DFT results

compound	space group	method	hole effective mass (harmonic mean over directions) [m0]	measured
HgTe	C2	GGA-PBEsol	0.612	HgTe (F-43m): hole mass 0.4 m_e (weighted average)
Bi4OSTe4	P2/m, #10	SCAN+rVV10	0.124	-